crystal  space group  functional  density of states within about 0.2 eV of the Fermi level [states/eV per atom]  spin polarisation near the Fermi level [%]  largest spin moment on one atom [μB]
orthorhombic MnFe<sub>2</sub>Si<sub>3</sub>  Cmmm, no. 65  r2SCAN  0.430  -43.32  2.020